Simulation summary

With HISS, we obtain for Sr2YScPd4Zn4 (space group C2/m) a N(E) within ~0.4 eV of EF of 0.486 states/eV per atom. Calculations on the Mo-W-Co-Ni compound Mo2WCo5Ni4 (space group #25) with TM yield a N(E) within ~0.4 eV of EF of 1.161 states/eV per atom. Calculations on the Fe-Co-Ni compound Fe3Co2Ni7 (space group #5) (biaxially strained by +2% in the (001) plane) with PBEsol+SOC yield a N(E) within ~0.4 eV of EF of 0.886 states/eV per atom, a maximum local spin moment of 2.787 μB and a maximum absolute local orbital moment of 0.065 μB. Calculations on Co2Au2TeO6 (space group #12) ((010)-plane biaxial strain: +4.5%, cell clamped out of plane) with OFR2 yield a N(E) within ~0.4 eV of EF of 0.142 states/eV per atom, a spin polarization around the Fermi energy of -40.43 % and a maximum local spin moment of 2.609 μB. Calculations on CrPt2Cd (space group P4/mmm) (-1.2% uniaxial strain along [110]) with r2SCAN yield a N(E) within ~0.4 eV of EF of 0.664 states/eV per atom, a maximum local spin moment of 2.984 μB, an energy relative to the unstrained structure of 1.059 meV atom⁻¹ and a tension-positive uniaxial stress of -1.879 GPa. With PBEsol, we obtain for Cd3Sn3S2Te4 (space group #6) a N(E) within ~0.4 eV of EF of 0.191 states/eV per atom. With r2SCAN, we obtain for the gold indium tin antimonide Au4In3Sn3Sb2 (space group #160) ((0001)-plane biaxial strain: +1%, cell clamped out of plane) a N(E) within ~0.4 eV of EF of 0.417 states/eV per atom, an energy relative to the unstrained structure of 2.318 meV atom⁻¹ and a mean in-plane normal stress in the tension-positive convention of 1.430 GPa. Calculations on the copper aluminum indium sulfide Cu4AlInS6 (space group #8) ([001] axis strained uniaxially by +1%) with HLE17 yield a N(E) within ~0.4 eV of EF of 0.573 states/eV per atom. Calculations on Pd9NiAg2 (space group P4/mmm) (-3% biaxial strain in the (001) plane) with r2SCAN yield a N(E) within ~0.4 eV of EF of 1.047 states/eV per atom and a spin polarization around the Fermi energy of -30.19 %. Calculations on the strontium copper oxide Sr2Cu2O5 (space group #55) ([001] axis strained uniaxially by -1%) with PBEsol yield a N(E) within ~0.4 eV of EF of 0.517 states/eV per atom, an energy relative to the unstrained structure of 0.485 meV atom⁻¹ and a tension-positive uniaxial stress of -1.621 GPa. With LDA (VWN), we obtain for Cd3Pb3S2Te4 (space group #99) a N(E) within ~0.4 eV of EF of 0.277 states/eV per atom. Calculations on Al3MnY3SiGe (space group #174) (treated as non-magnetic) with PBEsol yield a N(E) within ~0.4 eV of EF of 0.759 states/eV per atom and an E − EFM (FM-initialized reference) of 204.3 meV per Mn atom.